When a vacancy of O next to a vacancy of Si in alpha-quartz SiO2 (space group P3221) (charge -1, spin 1/2, about C1 symmetry, nucleus: O with 1 Si at 1.59 Å, with the most spin) is calculated with hybrid DFT (HSE06), the principal ¹⁷O hyperfine value (smallest in size) is 11.2 MHz, the principal ¹⁷O hyperfine value (middle in size) is 13.4 MHz, the principal ¹⁷O hyperfine value (largest in size) is -215 MHz and the core-polarization part of the isotropic ¹⁷O hyperfine coupling is 63.8 MHz. When O-site S in monoclinic hafnium(IV) oxide (space group P21/c) (charge +3, spin 1/2, on the O site with 3 Hf at a mean 2.08 Å, about C1 symmetry, nucleus: O with 4 Hf at 2.10 to 2.26 Å, 2.89 Å from the atom with the most spin) is calculated with hybrid DFT (HSE06) (remark: this charge is never the stable one), the principal ¹⁷O hyperfine value (smallest in size) is -2.77 MHz, the principal ¹⁷O hyperfine value (middle in size) is -2.83 MHz, the principal ¹⁷O hyperfine value (largest in size) is -9.81 MHz and the core-polarization part of the isotropic ¹⁷O hyperfine coupling is 1.68 MHz.